* tetragonal ordered BeTe0.5S0.5 [P-4m2]: DFT-LDA direction-averaged hole mass mh (harmonic mean) 0.329 mₑ
* rhombohedral Li2BiNbO6 [R-3]: DFT (PBEsol) direction-averaged hole mass mh (harmonic mean) 2.063 mₑ
* Ag3AsSe3 [R3c], +0.75% biaxial strain in the (0001) plane: DFT (PBEsol) direction-averaged hole mass mh (harmonic mean) 0.340 mₑ, energy relative to the unstrained structure 0.344 meV per atom, average of the two in-plane principal stresses (tension taken as positive) 0.391 GPa
* orthorhombic B4NP3 [Pmm2]: r2SCAN meta-GGA direction-averaged hole mass mh (harmonic mean) 0.286 mₑ
* lonsdaleite Si, -1% biaxial strain in the (10-10) plane: DFT (PBE) (remark: doubtful: the gap is so narrow that the bands may be inverted) direction-averaged hole mass mh (harmonic mean) 0.265 mₑ [measured: unstrained Si (Fd-3m): hole mass = 0.52 m_e (density-of-states, heavy and light bands, split-off band excluded)]
* hexagonal HfSiC2 [P6_3mc], -0.8% biaxial strain in the (0001) plane: optB88-vdW direction-averaged hole mass mh (harmonic mean) 0.340 mₑ
* PbFCl-type ZrOS, +1.5% biaxial strain in the (001) plane: DFT-LDA direction-averaged hole mass mh (harmonic mean) 0.426 mₑ, energy relative to the unstrained structure 6.560 meV per atom, average of the two in-plane principal stresses (tension taken as positive) 5.187 GPa
* cubic MgIr2O4 [Fd-3m]: DFT (PBE) (remark: doubtful) direction-averaged hole mass mh (harmonic mean) 6.279 mₑ
* monoclinic ordered AlTe0.25Se0.25S0.5 [Pm]: DFT-LDA direction-averaged hole mass mh (harmonic mean) 0.741 mₑ, Voigt–Reuss–Hill shear modulus 13.28 GPa, VRH-averaged elastic modulus E 35.31 GPa, Poisson's ratio (Voigt–Reuss–Hill average) 0.329, vL (polycrystal) 4.074 km s⁻¹
* Li2TaNbO6 [P4/m]: r2SCAN meta-GGA direction-averaged hole mass mh (harmonic mean) 1.753 mₑ
* trigonal CaCd2P2 [P-3m1], at 6 GPa: PBE+D3(BJ) direction-averaged hole mass mh (harmonic mean) 0.201 mₑ
* orthorhombic CsPbF2I [Pmmm]: RPBE (remark: doubtful) direction-averaged hole mass mh (harmonic mean) 1.545 mₑ